First-principles data

calcium scandium telluride CaSc2Te4 in No. 74
functional: r2SCAN+rVV10
ratio of bulk modulus to shear modulus: 1.52
longitudinal acoustic velocity: 3.98 km/s
sound velocity v_T (shear mode): 2.36 km/s
average acoustic velocity: 2.61 km/s
Debye characteristic temperature: 248 K
κ_min: 0.49 W/(m K)

YNi3B2 in P6/mmm
functional: r2SCAN
bare Drude plasma energy: 5.26 eV
minimum Drude plasma frequency over polarization directions: 4.48 eV
lowest plasmon energy: 13.54 eV
localized surface plasmon resonance quality factor −ε_1/ε_2 at 633 nm: 0.36
solar-weighted absorptance of an optically thick sample: 42 %
light transmittance τ_v of a 10 nm layer: 38 %

EuRu2GeAs in No. 107
functional: r2SCAN
ω_p: 3.56 eV
rms band velocity at the Fermi level: 3.80 ×10⁵ m/s
ρ_0λ product: 16.3 ×10⁻¹⁶ Ω m²
smallest intraband plasma frequency: 3.13 eV
maximum plasma energy ħω_p: 4.28 eV
ρλ along the most favorable axis: 11.5 ×10⁻¹⁶ Ω m²

TiWMn2 intermetallic in No. 123
functional: r2SCAN
Ti 3d orbital occupancy per atom: 2.9
barycentre of the filled part of the Ti 3d band referenced to the Fermi energy: -2.09 eV
W 5d orbital occupancy per atom: 4.9
barycentre of the filled part of the W 5d band referenced to the Fermi energy: -3.38 eV
Mn 3d orbital occupancy per atom: 6.0
barycentre of the filled part of the Mn 3d band referenced to the Fermi energy: -1.97 eV